Calculated properties

crystal  symmetry  system  experimental value  functional  calculated band gap [eV]
TaNb₂VC₂ (112̄0)  #156  9.2 Å thick film  -  rev-vdW-DF2  0.00
MgHfSb (001)  #129  7.3 Å thick film  -  DFT-HSE06  0.00
ordered In₀.₅Ga₀.₅Te  #164  two-dimensional structure, 3 layers thick  -  HISS  1.55
Cu2SiS3  Cmc21  (110) surface, 16.3 Å film  bulk Cu2SiS3 (phase not stated): band gap 2.56 eV  DFT-HSE06  2.51